Computed values

La6IrO12 in R-3 (+1.6% uniaxial strain along [0001]) was studied in DFT-HSE06, where its calculated band gap equals 2.3 eV.

Within r2SCAN+D3(BJ), NiO2 in P63mc (+1.5% biaxial strain in the (0001) plane) is found to have a calculated band gap of 1.2 eV.